Computed values

rev-vdW-DF2 predicts that an ordered monolayer of the alcohol C18H38O (R-OH → RO* + H*, R = octadecyl, H* on a surface anion) on rutile TiO2, clean (110) surface (remark: not checked against measurements; sensitive to the slab's thickness; a small difference, which magnifies errors; at one density or more, not every molecule is bonded to the surface; at one density or more, protons moved, so the layer isn't quite the equation's product) has a grafting energy per additional molecule between grafting densities of 3.49 and 5.23 nm⁻² (negative = favourable) of -1.6 eV.
rev-vdW-DF2 gives an ordered monolayer of the thiol C7H8S (R-SH → RS* + ½ H2, R = benzyl) on clean TiN(100) (remark: not checked against measurements; a small difference, which magnifies errors) a grafting energy per additional molecule between grafting densities of 3.20 and 3.74 nm⁻² (negative = favourable) of -1.6 eV and a grafting energy per additional molecule between grafting densities of 3.74 and 4.48 nm⁻² (negative = favourable) of -1.1 eV.
optB88-vdW on rev-vdW-DF2 geometries gives an ordered monolayer of the aminosilane C16H21NSi (O-H* + R-SiMe2(NMe2) → O-SiMe2R* + HNMe2, R = biphenyl-4-yl) on 4H-SiC(0001) surface with 1 ML OH (one per outermost Si atom) (remark: not checked against measurements; on the hexagonally stacked one of this polytype's two terraces; a small difference, which magnifies errors) a grafting energy per additional molecule between grafting densities of 2.44 and 3.05 nm⁻² (negative = favourable) of -0.5 eV.
rev-vdW-DF2 gives an ordered monolayer of the phosphonic acid C11H25O3P (R-PO(OH)2 → RPO3H* + ½ H2, R = undecyl) on bare Al(111) surface (remark: not checked against measurements; a thicker slab binds a little more weakly; a small difference, which magnifies errors) a grafting energy per additional molecule between grafting densities of 3.63 and 4.15 nm⁻² (negative = favourable) of -3.4 eV and a grafting energy per additional molecule between grafting densities of 4.15 and 4.84 nm⁻² (negative = favourable) of -2.8 eV.
r²SCAN+rVV10 on rev-vdW-DF2 geometries gives an ordered monolayer of the thiol C4H10S (R-SH → RS* + ½ H2, R = butyl) on bare Pd(111) surface (remark: not checked against measurements; r2SCAN+rVV10's magnetism here may be an artefact; a small difference, which magnifies errors) a grafting energy per additional molecule between grafting densities of 3.81 and 4.36 nm⁻² (negative = favourable) of -1.3 eV and a grafting energy per additional molecule between grafting densities of 4.36 and 5.09 nm⁻² (negative = favourable) of -1.2 eV.
r²SCAN+rVV10 on rev-vdW-DF2 geometries gives an ordered monolayer of the phosphonic acid C4H11O3P (R-PO(OH)2 → RPO3* + H2, R = butyl) on bare Au(111) surface (remark: not checked against measurements; without the herringbone reconstruction; a small difference, which magnifies errors) a grafting energy per additional molecule between grafting densities of 3.43 and 3.92 nm⁻² (negative = favourable) of 1.6 eV and a grafting energy per additional molecule between grafting densities of 3.92 and 4.58 nm⁻² (negative = favourable) of 1.4 eV.
rev-vdW-DF2 predicts that an ordered monolayer of C6H6O (R-OH → RO* + ½ H2, R = phenyl) on clean NiAl(110) (remark: not checked against measurements; a small difference, which magnifies errors) has a grafting energy per additional molecule between grafting densities of 3.46 and 4.33 nm⁻² (negative = favourable) of -1.5 eV.
optB88-vdW on rev-vdW-DF2 geometries gives an ordered monolayer of the sulfonic acid C6H6O3S (R-SO3H → RSO3* + H*, R = phenyl, H* on a surface anion) on bare AlN(10-10) (remark: not checked against measurements; a small difference, which magnifies errors) a grafting energy per additional molecule between grafting densities of 2.59 and 3.24 nm⁻² (negative = favourable) of -5.6 eV and a grafting energy per additional molecule between grafting densities of 3.24 and 4.32 nm⁻² (negative = favourable) of -3.3 eV.
BEEF-vdW on rev-vdW-DF2 geometries predicts that an ordered monolayer of the phosphonic acid C12H27O3P (R-PO(OH)2 → RPO3* + H2, R = dodecyl) on bare Ag(111) (remark: not checked against measurements; a small difference, which magnifies errors) has a grafting energy per additional molecule between grafting densities of 3.47 and 3.97 nm⁻² (negative = favourable) of 3.1 eV and a grafting energy per additional molecule between grafting densities of 3.97 and 4.63 nm⁻² (negative = favourable) of 1.5 eV.
optB88-vdW on rev-vdW-DF2 geometries gives an ordered monolayer of the amine C12H27N (R-NH2 → RNH2*, R = dodecyl) on rutile GeO2, clean (110) surface (remark: not checked against measurements; sensitive to the slab's thickness; a small difference, which magnifies errors; at one density or more, not every molecule is bonded to the surface) a grafting energy per additional molecule between grafting densities of 3.74 and 4.20 nm⁻² (negative = favourable) of -1.9 eV.
BEEF-vdW on rev-vdW-DF2 geometries predicts that an ordered monolayer of the carboxylic acid C7HF5O2 (R-COOH → RCOO* + ½ H2, R = pentafluorophenyl) on bare Ir(111) (remark: not checked against measurements; a thicker slab probably binds a little more strongly; a small difference, which magnifies errors) has a grafting energy per additional molecule between grafting densities of 2.62 and 3.14 nm⁻² (negative = favourable) of -0.8 eV and a grafting energy per additional molecule between grafting densities of 3.14 and 3.93 nm⁻² (negative = favourable) of -2.2 eV.
rev-vdW-DF2 gives an ordered monolayer of the carboxylic acid C12H25NO2 (R-COOH → RCOO* + ½ H2, R = 11-aminoundecyl) on bare Ta(110) surface (remark: not checked against measurements; a small difference, which magnifies errors; at one density or more, a carboxylate has bent over, and binds through its carbon too) a grafting energy per additional molecule between grafting densities of 3.72 and 4.35 nm⁻² (negative = favourable) of -3.1 eV and a grafting energy per additional molecule between grafting densities of 4.35 and 5.21 nm⁻² (negative = favourable) of -3.3 eV.
rev-vdW-DF2 predicts that an ordered monolayer of the phosphonic acid C11H25O3P (R-PO(OH)2 → RPO3H* + H*, R = undecyl, H* on a surface anion) on rutile SnO2, clean (110) surface (remark: not checked against measurements; sensitive to the slab's thickness; a small difference, which magnifies errors; at one density or more, not every molecule is bonded to the surface; at one density or more, a proton has passed between the heads, so the equation gives their average form) has a grafting energy per additional molecule between grafting densities of 3.11 and 4.66 nm⁻² (negative = favourable) of -2.0 eV.
r²SCAN+rVV10 on rev-vdW-DF2 geometries predicts that an ordered monolayer of the carboxylic acid C7H6O2 (R-COOH → RCOO* + H*, R = phenyl, H* on a surface anion) on adsorbate-free α-Al2O3(1-102) (remark: not checked against measurements; a small difference, which magnifies errors) has a grafting energy per additional molecule between grafting densities of 2.74 and 4.11 nm⁻² (negative = favourable) of -3.9 eV.
rev-vdW-DF2 predicts that an ordered monolayer of the alcohol C18H38O (R-OH → RO* + ½ H2, R = octadecyl) on bare Co(0001) surface (remark: not checked against measurements; a small difference, which magnifies errors) has a grafting energy per additional molecule between grafting densities of 3.81 and 4.76 nm⁻² (negative = favourable) of -2.1 eV and a grafting energy per additional molecule between grafting densities of 4.76 and 5.44 nm⁻² (negative = favourable) of -1.1 eV.
BEEF-vdW on rev-vdW-DF2 geometries gives an ordered monolayer of the alkene C10H20 (C-H* + R-CH=CH2 → C-CH2CH2R*, R = octyl) on H-covered diamond(111) with one H per top C site (remark: not checked against measurements; a small difference, which magnifies errors) a grafting energy per additional molecule between grafting densities of 3.65 and 4.56 nm⁻² (negative = favourable) of -0.5 eV and a grafting energy per additional molecule between grafting densities of 4.56 and 5.21 nm⁻² (negative = favourable) of -0.6 eV.
optB88-vdW on rev-vdW-DF2 geometries predicts that an ordered monolayer of the sulfonic acid C10H5F17O3S (R-SO3H → RSO3* + ½ H2, R = 1H,1H,2H,2H-perfluorodecyl) on bare Mo(110) (remark: not checked against measurements; a small difference, which magnifies errors) has a grafting energy per additional molecule between grafting densities of 2.38 and 2.86 nm⁻² (negative = favourable) of -4.0 eV and a grafting energy per additional molecule between grafting densities of 2.86 and 3.58 nm⁻² (negative = favourable) of -4.0 eV.
rev-vdW-DF2 predicts that an ordered monolayer of the alcohol C8H18O (R-OH → RO* + H*, R = octyl, H* on a surface anion) on clean MgO(100) (remark: not checked against measurements; a small difference, which magnifies errors; at one density or more, protons moved, so the layer isn't quite the equation's product) has a grafting energy per additional molecule between grafting densities of 3.25 and 3.79 nm⁻² (negative = favourable) of -1.1 eV and a grafting energy per additional molecule between grafting densities of 3.79 and 4.55 nm⁻² (negative = favourable) of -1.9 eV.
rev-vdW-DF2 gives an ordered monolayer of the silanetriol C11H27NO3Si (O-H* + R-Si(OH)3 → O-Si(OH)2R* + H2O, R = 11-aminoundecyl) on α-quartz SiO2(0001) with 9.7 geminal silanols per nm² (remark: not checked against measurements; the silanes aren't cross-linked; a small difference, which magnifies errors; at one density or more, includes a rearrangement of the surface) a grafting energy per additional molecule between grafting densities of 3.25 and 4.87 nm⁻² (negative = favourable) of -1.3 eV.
r²SCAN+rVV10 on rev-vdW-DF2 geometries gives an ordered monolayer of the amine C4H11N (R-NH2 → RNH2*, R = butyl) on bare TiC(100) (remark: not checked against measurements; a small difference, which magnifies errors) a grafting energy per additional molecule between grafting densities of 3.57 and 4.29 nm⁻² (negative = favourable) of -0.9 eV and a grafting energy per additional molecule between grafting densities of 4.29 and 5.36 nm⁻² (negative = favourable) of -0.9 eV.
optB88-vdW on rev-vdW-DF2 geometries gives an ordered monolayer of the thiol C18H38S (R-SH → RS* + ½ H2, R = octadecyl) on bare Nb(110) (remark: not checked against measurements; a small difference, which magnifies errors) a grafting energy per additional molecule between grafting densities of 3.72 and 4.34 nm⁻² (negative = favourable) of -4.9 eV and a grafting energy per additional molecule between grafting densities of 4.34 and 5.21 nm⁻² (negative = favourable) of -4.0 eV.
BEEF-vdW on rev-vdW-DF2 geometries gives an ordered monolayer of the carboxylic acid C7H5F9O2 (R-COOH → RCOO* + H*, R = 1H,1H,2H,2H-perfluorohexyl, H* on a surface anion) on unmodified HfO2(-111) in the monoclinic phase (remark: not checked against measurements; a small difference, which magnifies errors) a grafting energy per additional molecule between grafting densities of 2.29 and 3.44 nm⁻² (negative = favourable) of -1.7 eV.
r²SCAN+rVV10 on rev-vdW-DF2 geometries gives an ordered monolayer of the amine C10H6F17N (R-NH2 → RNH2*, R = 1H,1H,2H,2H-perfluorodecyl) on bare WC(0001), ending in W (remark: not checked against measurements; a small difference, which magnifies errors) a grafting energy per additional molecule between grafting densities of 2.28 and 2.73 nm⁻² (negative = favourable) of -2.1 eV and a grafting energy per additional molecule between grafting densities of 2.73 and 3.42 nm⁻² (negative = favourable) of -2.2 eV.
optB88-vdW on rev-vdW-DF2 geometries gives an ordered monolayer of the phosphonic acid C6H2F5O3P (R-PO(OH)2 → RPO3H* + ½ H2, R = pentafluorophenyl) on bare Cu(100) surface (remark: not checked against measurements; a small difference, which magnifies errors) a grafting energy per additional molecule between grafting densities of 2.63 and 3.16 nm⁻² (negative = favourable) of -3.1 eV and a grafting energy per additional molecule between grafting densities of 3.16 and 3.94 nm⁻² (negative = favourable) of -3.1 eV.